{"compound": "H_fcc/Ru(0001) at θ_H = 1", "system": "surface Ru atom (bonded to H and 12 Ru; 2.1 Å below the adsorbate-free surface's top heavy atom; one of 3 alike) beside intact adsorbed SiH2(NHtBu)2, coverage 0.63 per nm²", "method": "r²SCAN ΔSCF on r²SCAN+rVV10 geometries", "remark": "its lab check passed, but had no case like this; at best metastable, as a reacted form is lower", "core-level Ru 3d5/2 binding energy (from the Fermi level, calibrated to one measured line) [eV]": 280.02, "core-level Ru 3d5/2 binding-energy shift (relative to the substrate's own line) [eV]": 0.02, "initial-state part of the Ru 3d5/2 shift (relative to the substrate's own line) [eV]": 0.06, "final-state (screening) part of the Ru 3d5/2 shift (relative to the substrate's own line) [eV]": -0.04}